1. Ir(111), with a quarter layer of O in fcc hollows (2×2), C atom (bonded to 3 H and Pt; 5.4 Å above the adsorbate-free surface's top heavy atom) of intact adsorbed Pt(MeCp)Me3, coverage 0.98 per nm²: RPBE ΔSCF on r2SCAN+rVV10 geometries (remark: its lab check passed, but had no case like this; a charge-transfer final state, so the main line may lie higher) carbon 1s electron binding energy below the Fermi level after calibration against a single experimental peak 284.16 eV
2. amorphous InGaZnO4 of low density (4.75 g/cm³), Zn atom (bonded to 4 O at 1.89 to 2.07 Å), defect-free, quenched sample 4: HSE06 on r2SCAN geometries (remark: such values missed their lab check; a learned potential made the glass) electric quadrupole interaction constant C_Q(⁶⁷Zn) -21.5 MHz
3. the reaction NH3* → NH2* + H* on Mo(110) precovered with 2.9 (CH3)3CN per nm², 1.75 nm² cell: harmonic transition-state theory on rev-vdW-DF2 (remark: this method missed its lab check on clean surfaces' barriers) log10 of the rate constant of the forward reaction in s⁻¹ at 200 °C 7.4, log10 of the rate constant of the forward reaction in s⁻¹ at 300 °C 8.3, log10 of the rate constant of the forward reaction in s⁻¹ at 400 °C 8.9, log10 of the reverse rate constant in s⁻¹ at 300 °C, per site at unit coverages -1.1
4. (0001) surface of β-Si3N4 terminated by OH (6.0 nm⁻²) and NH (6.0 nm⁻²), etch step (*N)2(*NH)SiF + H2O(g) → (*N)2SiF(OH)···*NH2 (H2O adding across the Si-N back bond (to *NH)), 1.50 nm² supercell: r2SCAN+rVV10 (remark: one edge is a state of the slab's back; the surface is metastable, as it has a lower form) theoretical pre-reaction bandgap of the thin slab with surface states 4.62 eV, theoretical thin-slab energy gap at the reaction saddle point, taking surface states into account 4.63 eV, theoretical thin-slab band gap including surface states with the products adsorbed 4.63 eV
5. amorphous HfO2 surface bearing 6.7 OH groups per nm², reaction [C5H9O2]* + HfCp(NMe2)3 → NMe2* + [C5H9O2]Hf(C5H5)(NMe2)2* (HfCp(NMe2)3 = (cyclopentadienyl)tris(dimethylamido)hafnium) at a full inhibitor layer of pivalic acid (bound by tBuCOOH + OH* → C5H9O2* + H2O; 3.3 per nm²), less one molecule per cell,, 1.19 nm² surface unit cell: r2SCAN+rVV10 (remark: an unconfirmed saddle; one patch of a glass that a learned potential made) shorter of the two reacting Hf-O distances at the TS 2.43 Å, max of the two reacting Hf-O distances at the TS 3.18 Å, shorter of the two reacting N-Hf distances at the TS 2.19 Å, max of the two reacting N-Hf distances at the TS 2.90 Å
6. the reaction C2* → 2 C* on Ru(10-11): rev-vdW-DF2 length of the breaking C-C bond at the TS 1.90 Å, TS imaginary mode frequency with a frozen slab (absolute value) 277 cm⁻¹, net Bader charge on the adsorbate in the activated complex -1.17 e, zero-point energy correction to the forward activation energy -0.04 eV
7. clean AlN(000-1)-2×2 with Al adatoms, reaction NH3(g) → NH2* + H* (dissociative adsorption; NH2 goes to the Al adatom and H to the N rest atom) at an adatom and the nearest rest atom (bare Al and bare N), 1.00 nm² cell: r2SCAN+rVV10 (remark: not checked against measurements) precursor-state adsorption energy before reaction (negative = bound) -1.90 eV, reaction energy relative to the separated reactants -3.17 eV
8. HfO2:Si (6.25 cat%) in the monoclinic P21/c phase, polar-phase (001) in-plane lattice, ε∥ = 0%, this phase in its lowest-energy epitaxial orientation, single quasirandom Hf30Si2O64 supercell: DFT-r2SCAN (remark: not checked against measurements) theoretical band-gap energy (counting any defect levels) 4.77 eV
9. CaPtSb (space group No. 62), at the r2SCAN equilibrium geometry, lattice constants ordered b < a < c: PBEsol + Boltzmann transport with a constant mean free path (remark: not checked against measurements) transverse ordinary magnetoresistance Δρ/ρ0 (three-axis mean, B × mean free path = 100 T·nm) 2.0 %, transverse ordinary magnetoresistance Δρ/ρ0 (three-axis mean, B × mean free path = 1000 T·nm) 48 %, orbital contribution to the longitudinal magnetoresistance at Bλ = 100 T nm, averaged over x, y and z 0.94 %, orbital contribution to the longitudinal magnetoresistance at Bλ = 1000 T nm, averaged over x, y and z 22 %
10. M-phase (P21/c) ZrO2 (100) film with 4 layers of metal ions and vacuum on both sides, clean surface: r2SCAN+rVV10 (remark: not checked against measurements) effective co-ordination number of cation layer 1, counting inwards from each face and averaging the two 5.2, effective co-ordination number of cation layer 2, counting inwards from each face and averaging the two 6.7
11. bare RuAl(110) surface, surface Ru atom (bonded to 6 Al and 4 Ru, and to O of the adsorbate; level with the adsorbate-free surface's top heavy atom) beside intact adsorbed EtCOOH, at a coverage of 1.00/nm²: r2SCAN+rVV10 minimum bond distance r_min(Ru–Al) 2.52 Å, largest bonded Ru–Al distance 2.67 Å, minimum Ru–Ru bond length 2.90 Å, d_max(Ru–Ru) 3.01 Å, length of the Ru-O bond to the adsorbed species 2.22 Å
12. HBr/Si(100) at a coverage of 3.4 HBr per nm² (starting from the clean p(2×2) buckled-dimer surface), recoil ejection of Br from the surface, outermost Br atom with 1 Br-Si bond to the surface, recoil along the outward surface normal, 1.18 nm² cell, 0 K: HSE06 on r2SCAN geometries (remark: the same calculation in r2SCAN missed its lab check on differences between elements' cohesive energies) unrelaxed removal energy of neutral Br (all atoms fixed) 3.60 eV
13. O interstitial near the SiO2/Si3N4 interface, 2.9 Å from interface 1 in a-Si3N4, bonded to 2 Si for q = +1 and to 2 Si for q = -2: DFT-HSE06 (remark: one site in one model; includes a wider rearrangement of the stack; this method missed its lab check) defect level (0/-2) above EV of a-Si3N4 3.00 eV, E_CBM(a-Si3N4) − ε(0/-2) 1.44 eV, defect level (0/-2) above EV of a-SiO2 5.42 eV, E_CBM(a-SiO2) − ε(0/-2) 2.05 eV
14. amorphous Ga2O3, O atom (bonded to 4 Ga; 2.39 Å from the defect) at an O vacancy holding one H (charge +1; as H on metal; the missing O was bonded to 3 Ga; nearest metals Ga at 1.7 Å, Ga at 2.0 Å, Ga at 2.0 Å, Ga at 2.9 Å and Ga at 3.1 Å): DFT-r2SCAN (remark: such values missed their lab check; a learned potential made the glass) C_Q (e²qQ/h) of ¹⁷O 3.96 MHz, EFG asymmetry parameter η 0.41
15. pair of neutral Zn and Sb atoms in vacuum, lowest electronic state found, relative to the separated-atom limit: scalar-relativistic LDA (remark: not checked against measurements) interaction potential at an internuclear distance of 0.7 Å 711.5 eV, interaction potential at an internuclear distance of 0.8 Å 436.9 eV, interaction potential at an internuclear distance of 0.9 Å 269.6 eV, interaction potential at an internuclear distance of 1 Å 165.2 eV, interaction potential at an internuclear distance of 1.1 Å 102.5 eV, interaction potential at an internuclear distance of 1.2 Å 64.48 eV
16. In-Ga-Zn oxide (amorphous, 1:1:4 metal atomic ratio), Zn atom (bonded to 4 O; 3.91 Å from the defect) at interstitial H (charge +1; as a hydroxyl; nearest metals Zn at 2.5 Å, In at 2.6 Å, Ga at 2.7 Å, In at 2.8 Å and Zn at 2.9 Å): HSE06 on r2SCAN geometries (remark: such values missed their lab check; a learned potential made the glass) electric quadrupole interaction constant C_Q(⁶⁷Zn) -18.5 MHz
17. hydroxylated α-Al2O3(0001), with 15.3 bridging OH per nm², band of the bend of OH bonded to two Al (the highest in wavenumber of 3 such; one mode per cell) at the reacting site after the step O-H* + SiMe3(NMe2) → O-SiMe3* + HNMe2, 1.4 nm² cell: DFT-PBEsol (remark: such values missed their lab check in r2SCAN+rVV10; the product may have lower forms) ν̃_harm 1081 cm⁻¹
18. Pd (space group Fm-3m), solute Cd on the (111) surface, unreconstructed, with the A step (close-packed, with a square microfacet), on the vicinal (557) surface with terraces 13.4 Å wide, one Cd per 8.2 Å of step, with Cd as an adatom on the terrace, in an hcp hollow: DFT-PBEsol (remark: converged only to about 0.04 eV) work-function shift Δφ with respect to the clean surface -0.52 eV
19. amorphous SiO2 with 4.1 OH per nm², Hf atom (in a molecule with no bond to the surface; bonded to 2 Cl and 10 C) of intact adsorbed HfCp2Cl2, coverage 0.69 per nm²: HSE06 ΔSCF on r2SCAN+rVV10 geometries (remark: not checked against measurements; one small patch, and a learned potential made the glass; the surface is metastable, as it has a lower form; less sure for a transition metal in a compound) core-level Hf 4f7/2 binding-energy shift (relative to Hf bonded to 2 Cl and 10 C in gaseous HfCp2Cl2) -0.26 eV
20. Cl_O in amorphous In-Ga-Zn-O (In:Ga:Zn = 1:3:2), O site with Ga–O = 1.82 Å and Zn–O = 1.99, 2.00, 2.02 Å before defect formation, EF = E_CBM, chemical potentials from ½Cl2 and ½O2: HSE06 (relaxed in HSE06) (remark: a learned potential made the glass; not checked against measurements; one site in one model) ΔEf (charge +1) 2.58 eV
21. dissociation step *CHCHCH → *C2H2 + *CH on the (110) facet of NiAl terminated by both Al and Ni: harmonic transition-state theory on r2SCAN+rVV10//rev-vdW-DF2 (remark: the same calculation in rev-vdW-DF2 missed its lab check on barriers) log10 of the rate constant of the forward reaction in s⁻¹ at 200 °C 3.6, log10 of the rate constant of the forward reaction in s⁻¹ at 300 °C 5.3, log10 of the rate constant of the forward reaction in s⁻¹ at 400 °C 6.4, log10 of the reverse rate constant in s⁻¹ at 300 °C, per site at unit coverages 4.7
22. Ge vacancy close to the interface of a Si0.75Ge0.25 epilayer pseudomorphically strained to Si(001), 0.7 Å inside the Si0.75Ge0.25 layer from interface no. 1, 4-fold Si coordination: DFT-HSE06 (remark: one site in one model) total spin magnetic moment (q = +1) 1 μ_B, R_min(Si-Si) across the vacancy (charge +1) 2.94 Å, largest atomic Hirshfeld spin population, on Si, charge state +1 0.40 μ_B
23. In2O3 (Ia-3) with Zr on 6.25% of the In sites (1.9×10²¹ cm⁻³), periodic array of neutral dopants, site beside 6 O, at the undoped r2SCAN lattice, site symmetry 2, no spin-orbit coupling: LAK on r2SCAN geometries (remark: not checked against measurements; another form is close in energy, and other methods may prefer it) doping-induced valence band edge shift (aligned at the host cores) -0.105 eV, fraction of spectral weight preserved at the valence band edge 90 %, zirconium character of the valence band edge 0.2 %, CBM shift upon doping, with host-core alignment 0.124 eV, unfolded spectral weight of the conduction band minimum 95 %, Zr contribution to the conduction band minimum 1.1 %
24. the gas-phase reaction Pt(dmap)2 → Pt(dmap) + dmap, dmap: 1-dimethylamino-2-propoxo: PBE0-D3(BJ) Pt-L bond length in the reactant (L = leaving ligand, bound through O) 2.001 Å, Pt-L bond length in the reactant (L = leaving ligand, bound through N) 2.047 Å, cumulative Wiberg-Mayer bond order of the leaving ligand to the remaining fragment 0.91, net Bader charge on the leaving group in the reactant -0.39 e, electronic dissociation energy to unrelaxed fragments 563 kJ mol⁻¹
25. H* on Rh(111) with 23.8 pre-adsorbed B* per nm², 1.01 nm² surface supercell: r2SCAN+rVV10//rev-vdW-DF2 (remark: the same calculation in rev-vdW-DF2 missed its lab check on clean surfaces; the surface itself rearranges; the layer rearranges into a lower form than its reference; the layer has a lower arrangement that the search missed; the slab's lower magnetic state isn't used) formation energy referenced to gas-phase H2 -0.70 eV, ΔΔE_ads vs. clean surface (positive = weaker binding) -0.07 eV
26. SiC (silicon carbide) (space group No. 186), slip by 1/3[2-1-10] on (0001), 4H polytype, shuffle set, 2% biaxial tensile strain: PBEsol on r2SCAN geometries (remark: not checked against measurements) unstable stacking-fault energy, also relaxed sideways 3658 mJ/m²
27. S in place of Si at the MoSi2(110) (tetragonal) / TaN(0001) (WC-type, N-terminated) coincidence interface, 1 solute per 0.71 nm², 4:9 surface unit cell match, twist angle 0.1°, TaN strain 2.8% and 2.5%: DFT-PBEsol (remark: not checked against measurements; an idealized interface, with no sites tried inside the TaN) solute segregation energy to the energetically preferred site from a substitutional site in bulk MoSi2 (negative if bound) -1.36 eV
28. wurtzite indium nitride, tin on the indium site: DD-RSH-CAM + a hydrogenic model with r2SCAN's band mass (remark: an unsure finite-size correction; this method missed its lab check) (0/+) charge transition level above the VBM 0.68 eV, (0/+) charge transition level below the CBM 0.00 eV
29. solid Ca(C9H10BN6)2 (C9H10BN6 has SMILES c1cnn([BH-](n2cccn2)n2cccn2)c1), hypothetical P21/c molecular crystal with 4 formula units in the primitive cell, packing taken from the Sr analog: r2SCAN-D4//rev-vdW-DF2 (remark: the same calculation in rev-vdW-DF2 missed its lab check on differences between like compounds) static sublimation energy without vibrational contributions 152.8 kJ mol⁻¹, enthalpy of sublimation at 298 K, estimated as the static sublimation energy minus 2RT 147.9 kJ mol⁻¹, D4 dispersion correction to the static sublimation energy 102.9 kJ mol⁻¹
30. amorphous indium zinc oxide (In:Zn = 1:2 in atomic ratio) with interstitial fluorine, site occupied as fluoride at defect charge -1, F lying 1.98 and 2.03 Å from two Zn cations and 2.22 Å from one In, electron chemical potential at the CBM, ½F2 reference state: DFT-HSE06 (remark: a learned potential made the glass; not checked against measurements; one site in one model) ΔEf (charge -1) -2.87 eV
31. amorphous In-Ga-O with In:Ga = 1:1, In atom (bonded to 6 O; to 5 O without the defect; 3.82 Å from the defect) at interstitial H (charge -1; as H on metal; nearest metals In at 1.9 Å, In at 2.0 Å, Ga at 2.6 Å, In at 2.9 Å and Ga at 3.4 Å): LAK on r2SCAN geometries (remark: such values missed their lab check, which had only other elements; a learned potential made the glass; usually not the lowest form at this charge; includes a lasting rearrangement of the glass) ¹¹⁵In nuclear quadrupole coupling constant (C_Q) -291 MHz
32. adlayer of dmap on Ni/Si-terminated NiSi(111), 1.54 nm² cell, dmap: 1-dimethylamino-2-propoxide: RPBE//rev-vdW-DF2 (remark: not checked against measurements; the surface itself rearranges; a forced packing, past saturation) integral formation energy per adsorbate at 5.2 nm⁻² coverage, vs. CH4(g), H2O(g), NH3(g) and H2(g) 7.79 eV